DFT results

formula; case; theory; remark; result
amorphous In-Ga-Zn oxide (In:Ga:Zn = 1:3:6); "O atom (bonded to 2 Ga and 1 Zn; 3.63 Å from the defect) at an O vacancy holding one H (charge -1; as H on metal; the missing O was bonded to 4 Zn; nearest metals Zn at 1.6 Å, Zn at 1.8 Å, Zn at 1.8 Å, Zn at 2.3 Å and Zn at 3.1 Å)"; DFT-r2SCAN; "such values missed their lab check; a learned potential made the glass; metals trap two of the electrons, and in HSE06 such forms are almost never as stable as charge +1; the sign means little, as η is near 1"; "¹⁷O C_Q -4.71 MHz; electric-field-gradient (EFG) asymmetry η 0.98"
a-In–Ga–Zn–O with cation ratio In:Ga:Zn = 10:1:1; "O atom (bonded to 3 In and 1 Zn; 3.52 Å from the defect) at interstitial H (charge +1; as a hydroxyl; nearest metals Ga at 2.4 Å, In at 2.6 Å, In at 2.8 Å, In at 2.9 Å and Zn at 3.2 Å)"; LAK on r²SCAN geometries; "such values missed their lab check; a learned potential made the glass; includes a lasting rearrangement of the glass"; ¹⁷O C_Q -2.22 MHz
amorphous In-Zn oxide (In:Zn = 1:3); "O atom (bonded to 4 Zn; to 1 In and 3 Zn without the defect; 3.24 Å from the defect) at an O vacancy (charge +2; the missing O was bonded to 3 In and 1 Zn; nearest metals In at 2.0 Å, Zn at 2.3 Å, In at 2.4 Å, In at 2.7 Å and In at 3.5 Å)"; DFT-r2SCAN; "such values missed their lab check; a learned potential made the glass; includes a lasting rearrangement of the glass"; "¹⁷O C_Q 4.41 MHz; electric-field-gradient (EFG) asymmetry η 0.79"
amorphous In-Zn-O with In:Zn = 1:2; O atom (bonded to 2 In and 2 Zn at 2.04 to 2.13 Å), defect-free, quenched sample 5; r²SCAN with semicore states; "such values missed their lab check; a learned potential made the glass"; ¹⁷O C_Q -1.64 MHz
amorphous Ga-Zn-O with Ga:Zn = 1:5; "O atom (bonded to 4 Zn; 2.82 Å from the defect) at an O vacancy holding one H (charge +1; as H on metal; the missing O was bonded to 1 Ga and 2 Zn; nearest metals Ga at 1.7 Å, Zn at 1.9 Å, Zn at 2.1 Å, Ga at 3.2 Å and Zn at 3.2 Å)"; HSE06 on r²SCAN geometries; "such values missed their lab check; a learned potential made the glass"; ¹⁷O C_Q 3.50 MHz
amorphous Ga-Zn oxide (Ga:Zn = 1:1); "O atom (bonded to 2 Ga and 1 Zn; 3.58 Å from the defect) at an O vacancy (charge 0; the missing O was bonded to 1 Ga and 3 Zn; nearest metals Zn at 1.6 Å, Zn at 1.6 Å, Zn at 1.9 Å, Ga at 2.2 Å and Ga at 3.2 Å)"; DFT-r2SCAN; "such values missed their lab check; a learned potential made the glass"; "¹⁷O C_Q 4.23 MHz; electric-field-gradient (EFG) asymmetry η 0.62"
amorphous In-Ga oxide (In:Ga = 1:2); "O atom (bonded to 3 Ga; 2.74 Å from the defect) at an O vacancy holding one H (charge +1; as H on metal; the missing O was bonded to 1 In and 3 Ga; nearest metals Ga at 1.9 Å, Ga at 1.9 Å, Ga at 2.4 Å, In at 2.7 Å and Ga at 3.2 Å)"; DFT-r2SCAN; "such values missed their lab check; a learned potential made the glass"; "¹⁷O C_Q 5.91 MHz; electric-field-gradient (EFG) asymmetry η 0.20"
amorphous In-Ga-O with In:Ga = 1:1; O atom (bonded to 3 In at 2.07 to 2.09 Å), defect-free, quenched sample 8; LAK on r²SCAN geometries; "such values missed their lab check; a learned potential made the glass"; ¹⁷O C_Q 4.81 MHz
amorphous In-Ga-Zn oxide (In:Ga:Zn = 5:1:3); "O atom (bonded to 1 In, 1 Ga and 1 Zn; 3.88 Å from the defect) at interstitial H (charge +1; as a hydroxyl; nearest metals Zn at 2.6 Å, In at 2.6 Å, In at 2.7 Å, In at 2.7 Å and In at 2.8 Å)"; DFT-r2SCAN; "such values missed their lab check; a learned potential made the glass"; "¹⁷O C_Q 4.47 MHz; electric-field-gradient (EFG) asymmetry η 0.39"
amorphous In-Ga-Zn oxide (In:Ga:Zn = 3:1:2); "O atom (bonded to 2 In and 1 Ga; 3.44 Å from the defect) at interstitial H (charge +1; as a hydroxyl; nearest metals Zn at 2.4 Å, Zn at 2.5 Å, Zn at 2.7 Å, Zn at 2.8 Å and Ga at 3.1 Å)"; DFT-r2SCAN; "such values missed their lab check; a learned potential made the glass"; "¹⁷O C_Q 3.38 MHz; electric-field-gradient (EFG) asymmetry η 0.38"
amorphous In2O3; "O atom (bonded to 4 In; 3.70 Å from the defect) at interstitial H (charge -1; as a hydroxyl; nearest metals In at 2.5 Å, In at 2.6 Å, In at 2.6 Å, In at 2.7 Å and In at 3.0 Å)"; LAK on r²SCAN geometries; "such values missed their lab check; a learned potential made the glass; it may ionize in a larger cell; metals trap two of the electrons, and in HSE06 such forms are almost never as stable as charge +1; includes a lasting rearrangement of the glass"; ¹⁷O C_Q 2.74 MHz
amorphous In-Ga-O with In:Ga = 1:5; "O atom (bonded to 3 Ga; 2.77 Å from the defect) at an O vacancy (charge 0; the missing O was bonded to 4 Ga; nearest metals Ga at 1.9 Å, Ga at 1.9 Å, Ga at 2.4 Å, Ga at 2.8 Å and Ga at 3.1 Å)"; LAK on r²SCAN geometries; "such values missed their lab check; a learned potential made the glass; includes a lasting rearrangement of the glass"; ¹⁷O C_Q 5.37 MHz
a-In–Ga–Zn–O with cation ratio In:Ga:Zn = 2:3:1; "O atom (bonded to 1 In and 2 Ga; 2.33 Å from the defect) at interstitial H (charge -1; as a hydroxyl; nearest metals Zn at 2.3 Å, Ga at 2.5 Å, In at 2.7 Å, In at 3.0 Å and Ga at 3.1 Å)"; HSE06 on r²SCAN geometries; "such values missed their lab check; a learned potential made the glass; it may ionize in a larger cell; metals trap two of the electrons, and in HSE06 such forms are almost never as stable as charge +1; includes a lasting rearrangement of the glass"; ¹⁷O C_Q 5.57 MHz
amorphous In-Ga-O with In:Ga = 3:1; "O atom (bonded to 3 In and 1 Ga; 2.70 Å from the defect) at an O vacancy holding one H (charge -1; as H on metal; the missing O was bonded to 3 In and 1 Ga; nearest metals Ga at 1.7 Å, In at 1.9 Å, In at 2.4 Å, In at 2.5 Å and In at 3.6 Å)"; LAK on r²SCAN geometries; "such values missed their lab check; a learned potential made the glass; it may ionize in a larger cell; metals trap two of the electrons, and in HSE06 such forms are almost never as stable as charge +1"; ¹⁷O C_Q -2.42 MHz
a-In–Ga–Zn–O with cation ratio In:Ga:Zn = 1:2:1; O atom (bonded to 1 In, 1 Ga and 1 Zn at 1.83 to 2.14 Å), defect-free, quenched sample 5; r²SCAN with semicore states; "such values missed their lab check; a learned potential made the glass"; ¹⁷O C_Q 2.82 MHz
amorphous In-Zn-O with In:Zn = 5:1; "O atom (bonded to 3 In; 3.99 Å from the defect) at interstitial H (charge -1; as H on metal; nearest metals Zn at 1.7 Å, In at 1.9 Å, In at 2.3 Å, In at 3.1 Å and In at 3.4 Å)"; LAK on r²SCAN geometries; "such values missed their lab check; a learned potential made the glass; usually not the lowest form at this charge"; ¹⁷O C_Q 2.01 MHz
amorphous Ga-Zn-O with Ga:Zn = 2:1; "O atom (bonded to 2 Ga and 1 Zn; to 2 Ga and 2 Zn without the defect; 3.75 Å from the defect) at an O vacancy holding one H (charge -1; as H on metal; the missing O was bonded to 2 Ga and 1 Zn; nearest metals Ga at 1.7 Å, Zn at 2.0 Å, Ga at 2.5 Å, Zn at 3.0 Å and Ga at 3.1 Å)"; LAK on r²SCAN geometries; "such values missed their lab check; a learned potential made the glass; metals trap two of the electrons"; ¹⁷O C_Q 3.42 MHz
a-In–Ga–Zn–O with cation ratio In:Ga:Zn = 3:1:1; "O atom (bonded to 1 In and 3 Ga; 2.41 Å from the defect) at an O vacancy (charge +2; the missing O was bonded to 1 In and 2 Ga; nearest metals Ga at 2.1 Å, Ga at 2.2 Å, In at 2.8 Å, In at 3.4 Å and In at 3.5 Å)"; LAK on r²SCAN geometries; "such values missed their lab check; a learned potential made the glass"; ¹⁷O C_Q -3.23 MHz
amorphous In-Ga-Zn oxide (In:Ga:Zn = 1:3:2); "O atom (bonded to 1 Ga and 2 Zn; 3.14 Å from the defect) at an O vacancy holding one H (charge +1; as H on metal; the missing O was bonded to 2 Ga and 1 Zn; nearest metals Ga at 1.8 Å, Zn at 2.0 Å, Ga at 2.8 Å, Zn at 3.3 Å and Ga at 3.5 Å)"; HSE06 on r²SCAN geometries; "such values missed their lab check; a learned potential made the glass; includes a lasting rearrangement of the glass; the sign means little, as η is near 1"; ¹⁷O C_Q 3.72 MHz
a-In–Ga–Zn–O with cation ratio In:Ga:Zn = 1:4:1; "O atom (bonded to 3 Ga; 2.73 Å from the defect) at an O vacancy (charge +2; the missing O was bonded to 1 In and 3 Ga; nearest metals Ga at 2.1 Å, Ga at 2.2 Å, Ga at 2.3 Å, In at 2.5 Å and Ga at 3.1 Å)"; DFT-r2SCAN; "such values missed their lab check; a learned potential made the glass; includes a lasting rearrangement of the glass"; "¹⁷O C_Q 6.73 MHz; electric-field-gradient (EFG) asymmetry η 0.14"
amorphous In-Ga-O with In:Ga = 2:1; "O atom (bonded to 2 In and 1 Ga; 2.98 Å from the defect) at interstitial H (charge -1; as H on metal; nearest metals Ga at 1.5 Å, In at 2.5 Å, Ga at 2.6 Å, Ga at 3.1 Å and In at 3.4 Å)"; LAK on r²SCAN geometries; "such values missed their lab check; a learned potential made the glass; usually not the lowest form at this charge; includes a lasting rearrangement of the glass"; ¹⁷O C_Q 4.69 MHz
a-In–Ga–Zn–O with cation ratio In:Ga:Zn = 2:1:2; "O atom (bonded to 1 In, 1 Ga and 1 Zn; to 2 In, 1 Ga and 1 Zn without the defect; 2.29 Å from the defect) at an O vacancy (charge +2; the missing O was bonded to 2 In, 1 Ga and 1 Zn; nearest metals Zn at 2.0 Å, Ga at 2.5 Å, In at 2.6 Å, In at 2.7 Å and Ga at 2.8 Å)"; DFT-r2SCAN; "such values missed their lab check; a learned potential made the glass"; "¹⁷O C_Q 4.17 MHz; electric-field-gradient (EFG) asymmetry η 0.63"
amorphous Ga-Zn-O with Ga:Zn = 1:2; "O atom (bonded to 1 Ga and 2 Zn; to 1 Ga and 3 Zn without the defect; 2.14 Å from the defect) at an O vacancy (charge +2; the missing O was bonded to 2 Ga and 2 Zn; nearest metals Zn at 2.1 Å, Ga at 2.2 Å, Ga at 2.5 Å, Zn at 2.6 Å and Zn at 3.1 Å)"; HSE06 on r²SCAN geometries; "such values missed their lab check; a learned potential made the glass; includes a lasting rearrangement of the glass"; ¹⁷O C_Q 4.20 MHz
amorphous Ga-Zn-O with Ga:Zn = 5:1; "O atom (bonded to 3 Ga; 2.58 Å from the defect) at interstitial H (charge -1; as H on metal; nearest metals Zn at 1.7 Å, Ga at 1.7 Å, Ga at 2.6 Å, Ga at 2.6 Å and Ga at 3.3 Å)"; DFT-r2SCAN; "such values missed their lab check; a learned potential made the glass; usually not the lowest form at this charge"; "¹⁷O C_Q 6.62 MHz; electric-field-gradient (EFG) asymmetry η 0.42"